gaseous WI2, name: tungsten diiodide by B2GP-PLYP-D3(BJ)//ωB97X-D3(BJ) → E<sub>el</sub>(S = 1) − E<sub>el</sub>(S = 2) 0.45 eV
N* on clean β-Ga<sub>2</sub>O<sub>3</sub>(010), surface concentration 0.73E14 cm-2 by r2SCAN+rVV10 (remark: not checked against measurements; the surface is metastable, as it has a lower form; a bond of the surface opens) → adsorption energy (negative if bound) -2.31 eV, adsorption energy relative to ½ N<sub>2</sub> 2.49 eV
MgO in Fm-3m, V on Mg's site, neutral, 3 unpaired electrons, 1e20 defects/cm³ by r2SCAN + T-matrix and Boltzmann transport (remark: this method missed its lab check; leaves out scattering by the defect's spin or reorientation) → lattice thermal conductivity at 300 K with defect scattering from the mass difference only 47.7 W m-1 K-1, κ<sub>lat</sub> at 300 K with the defect modeled as a pure force-constant perturbation 51.7 W m-1 K-1
InGaZnO<sub>4</sub> (amorphous, low density, 5.53 g/cm³), O atom (neighbours Ga at 1.85 Å (which has 4 O), Zn at 1.89 Å (4 O), In at 2.10 Å (5 O)), sample 3, generated by quenching, no defect introduced, smeared by 1 eV, energy axis anchored to the peak position measured for ZnO by r2SCAN with a full core hole (remark: such values missed their lab check; a learned potential made the glass) → E<sub>onset</sub> (O K-edge, σ = 0.25 Mb) 532.17 eV, intensity-weighted mean energy of the O K-edge absorption (528–548 eV) 538.62 eV, position of the only O K-edge absorption peak 534.4 eV